First-principles data

BiLaOS2 (space group P21/m) | DFT (r2SCAN) | electron DOS mass 0.86 m₀ | lightest principal electron mass 0.15 m₀ | electron effective mass in the heaviest direction 11.95 m₀ | energy separation to the next conduction band at the CBM 0.15 eV | valence-band DOS effective mass 0.95 m₀ | smallest principal effective mass of holes 0.17 m₀
AlY2H2 (space group I4/mmm) | DFT (r2SCAN) | total magnetic moment per atom 0.00 μB/atom
LiPtZnAl (space group F-43m) | linear response in PBEsol | electron-phonon interaction constant λ 0.36
SnCaI4 (space group Pmm2) | DFT (r2SCAN) | electron DOS mass 1.16 m₀ | lightest principal electron mass 0.10 m₀ | electron effective mass in the heaviest direction 25.06 m₀ | energy separation to the next conduction band at the CBM 1.32 eV | valence-band DOS effective mass 1.00 m₀ | smallest principal effective mass of holes 0.40 m₀